Calculated properties

r2SCAN+rVV10 run on clean (110) face of AlAs, reaction Zn (adatom) + Al (top layer) → Zn (top layer) + Al (adatom) (an adatom's exchange into the top layer), in-plane supercell area 1.36 nm² (remark: not checked against measurements) finished: reaction energy = 0.87 eV, reaction energy (to the product, at the best site found) = 0.14 eV
HSE06 on r2SCAN geometries run on amorphous In-Zn oxide (In:Zn = 1:3), In atom (bonded to 5 O; 3.81 Å from the defect) at interstitial H (charge +1; as a hydroxyl; nearest metals Zn at 2.5 Å, In at 2.6 Å, Zn at 2.6 Å, Zn at 2.6 Å and Zn at 2.6 Å) (remark: such values missed their lab check, which had only other elements; a learned potential made the glass) finished: quadrupole coupling C_Q of ¹¹⁵In = 130 MHz
transition-state theory on r2SCAN+rVV10 run on clean W(110) surface, reaction MoCl5 → MoCl4* + Cl* at a full inhibitor layer of acetic acid (bound by AcOH → C2H3O2* + ½ H2; 7.4 per nm²), at a gas pressure of 10 Pa, in a 1.48 nm² simulation cell (remark: not checked against measurements; each molecule is taken to wait as the bound ion; from a constrained structure, not a true saddle; the adsorbed precursor is ionized, so this holds only at about one per cell; the inhibitors move aside, over an unknown barrier; with estimated vibrations) finished: log10 of the prefactor of the reaction from the adsorbed state in s⁻¹ (400 °C) = 11.4, log10 of the rate constant of the reaction from the adsorbed state in s⁻¹ (400 °C) = -17.4
r²SCAN run on HfZrO4 (HZO) [Pc], H_i-C_O complex, polar orthorhombic phase, Hf and Zr in alternate (001) planes, charge +1, at a 3-fold site of O, C1 symmetry, atom: the defect's H, with 1 C and 1 Hf as neighbours (remark: the structure may be metastable in r2SCAN) finished: bond angle C-H-Hf = 143 degrees
rev-vdW-DF2 run on Ni2Si (dinickel silicide) [Pnma], (011) slab, outer planes as cut: Ni2/Ni2/Ni2/Si2 at depths of 0.0/0.3/1.2/1.4 Å, axes: 5.0 × 3.7 × 7.0 Å (remark: not checked against measurements) finished: surface energy (at mid-range chemical potentials) = 2.6 J/m2, surface energy (Si-poor limit) = 2.4 J/m2, surface energy (Si-rich limit) = 2.8 J/m2
PBE0-D3(BJ)//ωB97X-D3(BJ) run on the gas-phase dissociative ionization e⁻ + InCl3(py) → InCl2(py) + Cl⁺ + 2 e⁻, py: pyridine (remark: not checked against measurements) finished: thermochemical threshold energy at 0 K = 16.93 eV
r²SCAN run on amorphous gallium zinc oxide with an atomic Ga:Zn ratio of 5:1, O atom (bonded to 3 Ga; 2.83 Å from the defect) at an O vacancy (charge 0; the missing O was bonded to 3 Ga; nearest metals Ga at 1.6 Å, Ga at 1.6 Å, Ga at 2.3 Å, Ga at 3.3 Å and Ga at 3.7 Å) (remark: not checked against measurements; a learned potential made the glass; with the core hole its sign may differ) finished: initial-state O 1s binding-energy shift (relative to its element's mean in the defect-free film) = 0.73 eV, initial-state O 1s binding-energy shift (relative to the same atom without the defect) = 0.21 eV
scalar-relativistic ωB97M-V run on neutral Se atom interacting with a neutral Zr atom in vacuum, collision: head-on, energy: CM frame, electronic state: lowest found (remark: not checked against measurements) finished: distance of closest approach (at 1000 eV) = 0.623 Å, distance of closest approach (at 3000 eV) = 0.4445 Å
rev-vdW-DF2 run on reaction Ir(EtCp)(chd)* → Ir(cyclo[CH2CHCHCHCHCH])(EtCp)* + H* on Ir(111) precovered with 7.4 O per nm², 1.61 nm² cell, chd: 1,3-cyclohexadiene (remark: this method missed its lab check on clean surfaces' barriers; it binds differently on the clean surface) finished: energy of the transition state less that on the clean surface, both relative to the gas = 0.07 eV
r2SCAN+rVV10 run on SiO2 (amorphous, densified), reaction Si-O + H2O → Si-OH + H-O of one molecule with one Si-O bond, reactant state with the molecule at the site, one scissile bond of 1.65 Å picked for a low-energy TS, attacked Si centre bearing 4 O, departing O bearing 2 Si at 123° to the scissile bond (remark: the glass is a bond-switching model) finished: distance from the attacked Si to the leaving O = 1.73 Å, distance from the attacked Si to the molecule's O = 1.84 Å, distance from the molecule's O to the transferred H = 0.99 Å, distance from the leaving O to the transferred H = 2.23 Å
harmonic transition-state theory on r2SCAN+rVV10//rev-vdW-DF2 run on elementary step Mo(NH2)Br4* → Mo(HBr)(NH)Br3* on β-Mo2N(001) with Mo/N termination (remark: the same calculation in rev-vdW-DF2 missed its lab check on barriers; may include the slab's own magnetism) finished: log10 of the forward rate constant in s⁻¹ (200 °C) = -6.6, log10 of the forward rate constant in s⁻¹ (300 °C) = -3.1, log10 of the forward rate constant in s⁻¹ (400 °C) = -0.6
PBEsol run on rocksalt Ga0.75Sc0.25N with O on 12.5% of the anion sites and compensating vacancies on 4.17% of the cation sites, fully relaxed, single Ga34Sc12N42O6 SQS (remark: the same calculation in HSE06 missed its lab check) finished: computed band gap (counting any defect levels) = 1.6 eV
TASK run on Li2 Pd1 [P6/mmm] (remark: not checked against measurements; the lattice has imaginary phonons at 295 K in one or more functionals) finished: Fermi surface area summed over both spins = 23.7 Å⁻², mean Fermi velocity = 10.7 ×10⁵ m/s, density of states at the Fermi level = 0.200 states/(eV atom)
harmonic transition-state theory on optB88-vdW//rev-vdW-DF2 run on the reaction RhCl(CO)* → Rh(CO)* + Cl* on Al/Rh-terminated RhAl(110) (remark: the same calculation in rev-vdW-DF2 missed its lab check on barriers) finished: log10 of the forward rate constant in s⁻¹ (200 °C) = 6.7, log10 of the forward rate constant in s⁻¹ (300 °C) = 7.8, log10 of the forward rate constant in s⁻¹ (400 °C) = 8.5, log10 of the backward rate constant in s⁻¹ (300 °C, per site at unit coverages) = 9.9
HISS run on V_O with added F near the a-HfO2/a-Al2O3 interface, 0.1 Å from interface 1 on the amorphous Al2O3 side (remark: one site in one model; shallow levels aren't counted) finished: stable charge across the gap of amorphous HfO2 = 1 e
HSE06 on r2SCAN+rVV10 geometries run on monoclinic (P21/c) ZrO2 with Y on 6.25% of the cation sites and compensating vacancies on 1.56% of the O sites, clamped to the polar phase's (111) plane at +2% biaxial strain, in its own lowest orientation, one quasi-random Zr30Y2O63 cell (remark: not checked against measurements) finished: computed band gap (counting any defect levels) = 5.1 eV
transition-state theory on rev-vdW-DF2//r2SCAN+rVV10 run on amorphous HfO2 with 6.7 OH per nm², reaction O-H* + Hf(OtBu)4 → O-Hf(OtBu)3* + tBuOH (Hf(OtBu)4 = tetrakis(tert-butoxo)hafnium) at a full inhibitor layer of aniline (bound by aniline + OH* → C6H6N* + H2O; 4.2 per nm²), less one molecule per cell,, 1.19 nm² cell, gas at 10 Pa (remark: not checked against measurements; a surface atom is drawn up, over an unknown barrier; an unconfirmed saddle; one patch of a glass that a learned potential made; with estimated vibrations) finished: log10 of the reverse rate constant in s⁻¹ (250 °C) = 13.0, log10 of the reaction probability per collision (250 °C) = -16.3
ωB97M-V//ωB97X-D3(BJ) run on product complex of the gas-phase reaction Si(CH3)3(OCH3) + Si(OH)(OSiH3)3 → Si(CH3)3(OSi(OSiH3)3) + CH3OH, singlet; second reactant: a molecular model of a lone silanol; surface modeled: silica (remark: not checked against measurements) finished: enthalpy at 298 K relative to the separated reactants = -58.3 kJ/mol
PBE0-D3(BJ)//ωB97X-D3(BJ) run on gas-phase EI fragmentation (CF3)2C=CH2 + e⁻ → [F]⁺ + CF3C(CF2)CH2 + 2e⁻, parent molecule: hexafluoroisobutene finished: thermochemical threshold energy at 0 K = 22.05 eV
scalar-relativistic r2SCAN run on neutral Si atom interacting with a neutral Sn atom in vacuum, lowest electronic state located, positive if the negative end points away from Sn (remark: the basis may hold a barely bound electron too tightly) finished: dipole moment (0.45 Å apart) = 0.28 D
HSE06-D3(BJ)//r2SCAN+rVV10 run on GaF3(01-12) at its fivefold site, reaction Ga* + 3 F* + 3 HI(g) → Ga vacancy + GaI3(g) + 3 HF(g) at a top Ga atom (originally bonded to 5 F), 2.01 nm² cell (remark: r2SCAN+rVV10 missed its lab check on which materials etch) finished: overall reaction energy per atom removed = 2.18 eV
r2SCAN-D4//ωB97X-D3(BJ) run on gas-phase ion-pair formation e⁻ + CuCp(NCMe) → CuCp⁻ + MeCN⁺ + e⁻, NCMe: acetonitrile (remark: not checked against measurements; a structure keeps a stray imaginary mode) finished: thermochemical threshold energy at 0 K = 12.53 eV
r2SCAN on r2SCAN+rVV10 geometries run on a-Al2SiO5, one N2 molecule (remark: not checked against measurements; a learned potential made the glass; in some cells a lower path may be missing, or the top is approximate, as no saddle converged) finished: barrier to permeation (highest point of the easiest path through the glass, relative to the free gas, median over 5 cells) = 3.21 eV
BEEF-vdW on rev-vdW-DF2 geometries run on unmodified TiN (100) surface, ordered monolayer of the sulfonic acid C12H26O3S (R-SO3H → RSO3* + ½ H2, R = dodecyl) (remark: not checked against measurements; a small difference, which magnifies errors) finished: reaction energy per added molecule (on going from 3.20 to 3.74 per nm², negative if favourable) = 0.0 eV, reaction energy per added molecule (on going from 3.74 to 4.48 per nm², negative if favourable) = -4.1 eV